Simulation summary

| Compound | Symmetry | Method | Remark | Enthalpy of formation [eV/atom] | measured |
|---|---|---|---|---|---|
| trigonal LaScAg2Cd2As4 | P3m1 | SCAN | doubtful: it includes the strain energy of another functional's geometry | -0.67 | - |
| cubic VO | F-43m | DFT-LDA | not the ground state; doubtful: it includes the strain energy of another functional's geometry | -1.80 | VO (face-centred cubic, Fm-3m): formation enthalpy -431.8 kJ/mol (298 K) |
| tetragonal KNa2VO4 | I-42m | r2SCAN meta-GGA | - | -2.40 | - |
| trigonal SrNb2Se6 | P-31m | SevenNet-l3i5+D3(BJ) (machine-learned potential) | - | -0.91 | - |